Calculated properties

crystal	symmetry	theory	result	observed
sodium germanide (Na<sub>2</sub>Ge<sub>17</sub>)	Fd-3m	a learned potential, on a structure that the potential relaxed and DFT didn't	volume after relaxation with a machine-learning interatomic potential instead of DFT 23.90 Å3/atom; energy of formation ΔE<sub>f</sub> from a machine-learned interatomic potential at the geometry optimized with that potential rather than DFT 0.030 eV atom⁻¹; energy relative to competing phases from a machine-learning potential, on a geometry optimized with the potential but not with DFT 63 meV atom⁻¹	-
sodium molybdenum oxide (Na<sub>2</sub>Mo<sub>2</sub>O<sub>7</sub>)	P2<sub>1</sub>	r2SCAN+rVV10	ΔE<sub>f</sub> -2.18 eV atom⁻¹	Na2Mo2O7 (Cmce): formation enthalpy = -2245.1 kJ/mol, or -2.1153 eV/atom (298 K)